First-principles data

With RPBE, we obtain for Si diffusion along the Σ11 symmetric tilt grain boundary of fcc Rh with boundary plane (113) and tilt axis [1-10] (remark: the same calculation in r2SCAN missed its lab check) a segregation energy from its most stable site in bulk Rh (negative if bound) of -0.29 eV.